Simulation summary

| compound | space group | case | method | remark | result |
|---|---|---|---|---|---|
| monoclinic HfO2 | P21/c | Al on Hf's site next to Sc on Hf's site, charge -1, spin 1/2, about C1 symmetry, nucleus: Sc with 7 O at 2.04 to 2.76 Å, part of the defect, 2.76 Å from the atom with the most spin | HSE06 | this charge is never the stable one | integrated spin magnetization in the atom's Voronoi volume 0.006 electrons; p contribution to the site's PAW-sphere spin magnetisation 0.001 electrons; integrated d spin density inside the atomic PAW sphere 0.001 electrons |
| monoclinic ZrO₂ | P2₁/c, No. 14 | complex of O-site Cl and Zr-site La, charge +1, spin 1/2, on the O site with 3 Zr at a mean 2.09 Å, about C1 symmetry, nucleus: La with 6 O at 2.25 to 2.46 Å and 1 Cl at 2.84 Å, part of the defect, 3.75 Å from the atom with the most spin | DD-PBE0 on HSE06 geometries | this charge is never the stable one | integrated spin magnetization in the atom's Voronoi volume 0.000 electrons |
| 3C-SiC | F-43m, No. 216 | Si-site Zn, 3C polytype, charge 0, spin 1, about C3v symmetry, nucleus: Si with 4 C at 1.85 to 1.89 Å, 1.85 Å from the atom with the most spin, mean of 3 alike | HSE06 | - | integrated spin magnetization in the atom's Voronoi volume -0.001 electrons; s-projected spin magnetization within the atom's PAW sphere -0.003 electrons; p contribution to the site's PAW-sphere spin magnetisation -0.006 electrons; integrated d spin density inside the atomic PAW sphere 0.006 electrons |
| cubic Y₂O₃ | - | complex of Y-site Hf and Y-site Zr, charge +1, spin 1/2, on the Y site with 6 O at a mean 2.28 Å and the Y site with 6 O at a mean 2.28 Å, about C1 symmetry, nucleus: Y with 6 O at 2.24 to 2.36 Å, 3.83 Å from the atom with the most spin | DD-PBE0 on HSE06 geometries | - | integrated spin magnetization in the atom's Voronoi volume 0.084 electrons |
| zinc-blende GaAs | F-43m, No. 216 | complex of As-site S and a Ga vacancy defect, charge -1, spin 1/2, about Cs symmetry, nucleus: Ga with 4 As at 2.43 to 2.48 Å, 2.43 Å from the atom with the most spin, mean of 2 alike | PBEsol on HSE06 geometries | - | integrated spin magnetization in the atom's Voronoi volume 0.010 electrons |
| ordered Hf₀.₅Zr₀.₅O₂ | Pc, No. 7 | complex of Hf-site W and H at an interstitial site, polar orthorhombic phase, Hf and Zr in alternate (001) planes, charge +1, spin 1, about C1 symmetry, nucleus: W with 7 O at 2.03 to 2.21 Å and 1 H at 2.41 Å, part of the defect and with the most spin | DD-PBE0 on HSE06 geometries | - | integrated spin magnetization in the atom's Voronoi volume 1.504 electrons |
| alpha-quartz SiO₂ | P3₂21, No. 154 | complex of Si-site Al and Li at an interstitial site, charge +1, spin 1/2, about C1 symmetry, nucleus: Si with 4 O at 1.60 to 1.64 Å, 3.85 Å from the atom with the most spin | DD-PBE0 on HSE06 geometries | HSE06, which gave the structure, may spread the hole too far | integrated spin magnetization in the atom's Voronoi volume 0.000 electrons |
| ZrSiO₄ | I4₁/amd, No. 141 | complex of Si-site Al and an O vacancy defect, charge 0, spin 1/2, about Cs symmetry, nucleus: Si with 4 O at 1.63 to 1.65 Å, 5.51 Å from the atom with the most spin | DD-PBE0 on HSE06 geometries | - | integrated spin magnetization in the atom's Voronoi volume 0.004 electrons |